Simulation summary

| formula | space group | method | result |
|---|---|---|---|
| strontium manganese bromide Sr2MnBr6 | R-3 | r2SCAN | largest spin moment on one atom 4.513 μB |
| Si2PN3 | P2_1 | HSE06 | calculated band gap 3.13 eV |